Calculated properties

H interstitial near the HfO₂/GaAs(110) interface, 0.0 Å into the GaAs from interface 2, the lower (110) face of GaAs against HfO2, bonded to 1 H at charge +1, bonded to 1 Hf at charge -1 by TASK (remark: one site in one model; the defect moves or rebonds away from this site; the same calculation in HSE06 missed its lab check) -> effective correlation energy U (charge 0) -0.92 eV
baddeleyite (zirconia), tantalum substituting for zirconium next to the oxygen self-interstitial, charge 0, spin 1/2, about C1 symmetry, nucleus: O with 3 Zr at 2.04 to 2.18 Å, 2.56 Å from the atom with the most spin by HSE06 hybrid DFT (remark: this charge is never the stable one) -> principal ¹⁷O hyperfine value (smallest in size) -2.12 MHz, principal ¹⁷O hyperfine value (middle in size) -2.18 MHz, principal ¹⁷O hyperfine value (largest in size) -17.4 MHz, core-polarization part of the isotropic ¹⁷O hyperfine coupling 4.03 MHz
O vacancy with 2 of its neighboring O swapped for 2 N, near the a-Al₂O₃/a-InGaZnO₄ interface, 0.4 Å into the a-Al₂O₃ from interface 2 by HSE06 hybrid DFT (remark: one site in one model; a metastable level; involves a charge at which two N have bonded as N2 or its anion; a nearby site is lower; a lower state of another sort isn't counted; includes a wider rearrangement of the stack; an unsure charge correction; this method missed its lab check) -> transition level above valence band of amorphous InGaZnO4 (+5/+4) 2.22 eV
adsorbed N₂ on Al-terminated Ni₂Al₃(10-11) by RPBE//rev-vdW-DF2 (remark: the same calculation in rev-vdW-DF2 missed its lab check on binding energies) -> harmonic free energy of adsorption at 10 Pa (200 °C) 0.81 eV, harmonic free energy of adsorption at 10 Pa (300 °C) 1.06 eV, harmonic free energy of adsorption at 10 Pa (400 °C) 1.31 eV
wurtzite aluminum nitride in P6₃mc, beryllium substituting for aluminum next to calcium substituting for aluminum, charge -1, spin 1/2, about C1 symmetry, nucleus: Al with 4 N at 1.85 to 1.92 Å, 1.92 Å from the atom with the most spin by PBEsol on HSE06 geometries (remark: the isotropic part lacks core polarization) -> isotropic ²⁷Al hyperfine coupling a -17.4 MHz, axial ²⁷Al hyperfine coupling b (A∥ = a + 2b) 0.74 MHz
SiH3(NiPr2) adsorbed on hydroxylated β-Ga2O3(010), with 5.8 terminal OH and 5.8 bridging OH per nm², coverage 0.73 per nm², intact by HSE06-D3//r2SCAN+rVV10 (remark: not checked against measurements) -> adsorption energy (negative if bound) -0.90 eV
O interstitial near the Si(001) interface with HfO₂, 0.6 Å into the Si from interface 1, the upper (001) face of Si against HfO2, bonded to 2 Si at charge 0, bonded to 1 Hf + 1 Si at charge -2 by r2SCAN meta-GGA (remark: one site in one model; shallow levels aren't counted) -> stable charge across the gap of Si 0.00 e
the reaction cyclo[CCCH2CHCHCHCHCH]* → cyclo[CCCH2CHCCHCHCH]* + H* on Rh(100) by rev-vdW-DF2 (remark: not checked against measurements) -> reaction energy (each species adsorbed separately) 0.03 eV